{"formula": "TiNb3O6 (titanium niobium oxide)", "sg": "R-3, #148", "xc": "perturbation theory (r2SCAN+U)", "electronic contribution to the dielectric constant as entered in AMSET": 9.0}
{"formula": "ZnBe2S3 (zinc beryllium sulfide)", "sg": "Fdd2, #43", "xc": "perturbation theory (r2SCAN)", "electronic contribution to the dielectric constant as entered in AMSET": 5.2}